Formula	Case	Functional	Remark	¹⁷O NMR quadrupolar coupling parameter C_Q [MHz]
low-density amorphous InGaZnO4 (5.24 g/cm³)	O atom (bonded to 2 In and 1 Ga; 3.58 Å from the defect) at interstitial H (charge +1; as a hydroxyl; nearest metals In at 2.6 Å, In at 2.6 Å, In at 2.9 Å, Ga at 3.1 Å and In at 3.1 Å)	LAK on r²SCAN geometries	such values missed their lab check; a learned potential made the glass	2.57